1. intermetallic SrSn (Cmcm, #63): r2SCAN electric field gradient Vzz at Sr -1.69 ×10²¹ V/m², (Vxx − Vyy)/Vzz at the Sr site 0.22, Sr quadrupolar coupling magnitude 12.4 MHz, maximum strontium nuclear quadrupole resonance (NQR) frequency 2.06 MHz, electric field gradient Vzz at Sn -19.4 ×10²¹ V/m², (Vxx − Vyy)/Vzz at the Sn site 0.53
2. intermetallic LaPdZn6 (P4/mmm, #123): r2SCAN hyperbolic bandwidth 0.00 eV, average interband contribution to Im(ε) in the 800–2500 nm range 56